orthorhombic MnCoPdNi in Pmm2, +0.75% equibiaxial strain in (100) / DFT (PBEsol) / longest distance from Ni to its first shell of neighbours: 2.699 Å / strain normal to the (100) plane: -0.446 %
FeCoNi2 in Pmm2, +1% uniaxial strain along [001] / DFT (PBE) / longest distance from Ni to its first shell of neighbours: 2.618 Å / mean transverse strain: -0.293 %
monoclinic Ni2Cu3 in C2/m, -3% [100] uniaxial strain / DFT (r2SCAN) / longest distance from Ni to its first shell of neighbours: 2.535 Å / mean transverse strain: 0.876 %
Li2NiAlO4 in C2/m, -1.5% biaxial strain in the (001) plane / DFT (PBEsol) / longest distance from Ni to its first shell of neighbours: 1.950 Å / strain normal to the (001) plane: 0.987 %
Ag2Ni3Sn2 in C2/m, -1.2% biaxial strain in the (001) plane / DFT (PBEsol) / longest distance from Ni to its first shell of neighbours: 2.716 Å / strain normal to the (001) plane: 1.516 %
orthorhombic dinickel germanide (Ni2Ge) in Pnma, +0.75% equibiaxial strain in (010) / DFT (PBE) / longest distance from Ni to its first shell of neighbours: 2.856 Å / strain normal to the (010) plane: -0.796 %
monoclinic PtPdNi2Si4 in Pm, +1.2% equibiaxial strain in (001) / DFT (PBE) / longest distance from Ni to its first shell of neighbours: 2.811 Å / strain normal to the (001) plane: -1.175 %
monoclinic Co2Ni2SiGe3 in Pm, -1% [010] uniaxial strain / DFT (PBEsol) / longest distance from Ni to its first shell of neighbours: 2.821 Å / mean transverse strain: 0.416 %
monoclinic TiPt2NiSi4 in Pm, +1% equibiaxial strain in (010) / DFT (PBEsol) / longest distance from Ni to its first shell of neighbours: 2.469 Å / strain normal to the (010) plane: -1.421 %
monoclinic Fe2Co3Ni in Cm, +1.5% equibiaxial strain in (100) / DFT (PBE) / longest distance from Ni to its first shell of neighbours: 2.869 Å / strain normal to the (100) plane: -1.298 %
monoclinic IrPtNi2Si4 in Pm, +1.2% equibiaxial strain in (100) / DFT (PBEsol) / longest distance from Ni to its first shell of neighbours: 2.907 Å / strain normal to the (100) plane: -0.887 %
rammelsbergite (nickel diarsenide) in Pnnm, +2.4% [010] uniaxial strain / DFT (PBEsol) / longest distance from Ni to its first shell of neighbours: 2.373 Å / mean transverse strain: -0.569 %
orthorhombic nickel monosilicide (NiSi) in Pmmn, 12 GPa / DFT (PBE) / longest distance from Ni to its first shell of neighbours: 2.617 Å / change in volume: -6.094 %
orthorhombic PtNiSi2 in Pmc21, +2.4% equibiaxial strain in (010) / DFT (PBE) / longest distance from Ni to its first shell of neighbours: 2.860 Å / strain normal to the (010) plane: -2.381 %
orthorhombic ZrNiSi2 in Pmn21, -0.5% equibiaxial strain in (010) / DFT (PBEsol) / longest distance from Ni to its first shell of neighbours: 2.590 Å / strain normal to the (010) plane: 0.517 %
orthorhombic nickel monogermanide, +3% equibiaxial strain in (001) / DFT (PBEsol) / longest distance from Ni to its first shell of neighbours: 2.829 Å / strain normal to the (001) plane: -3.528 %
Cu2NiSn in Pmmn / DFT (PBEsol) / longest distance from Ni to its first shell of neighbours: 2.808 Å
orthorhombic CoNiGe2 in Pmn21 / DFT (PBE) / longest distance from Ni to its first shell of neighbours: 2.890 Å
orthorhombic MnFePdNi5 in Immm / DFT (PBEsol) / longest distance from Ni to its first shell of neighbours: 2.530 Å
monoclinic ordered NiGe0.5Si0.5 in P21, -0.8% equibiaxial strain in (001) / DFT (PBEsol) / longest distance from Ni to its first shell of neighbours: 2.929 Å / strain normal to the (001) plane: 1.260 %
Fe6CoNi in Amm2, +0.5% biaxial strain in the (001) plane / DFT (PBEsol) / longest distance from Ni to its first shell of neighbours: 2.463 Å / strain normal to the (001) plane: -0.371 %
monoclinic Co3NiSi8 in C2/m, -1% equibiaxial strain in (001) / DFT (PBEsol) / longest distance from Ni to its first shell of neighbours: 2.333 Å / strain normal to the (001) plane: 1.086 %
orthorhombic NiCoPt2 in Cmmm / DFT (PBEsol) / longest distance from Ni to its first shell of neighbours: 2.672 Å
MnFe3Co2Ni2 in Fmmm, +2% biaxial strain in the (001) plane / DFT (PBE) / longest distance from Ni to its first shell of neighbours: 3.144 Å / strain normal to the (001) plane: -1.887 %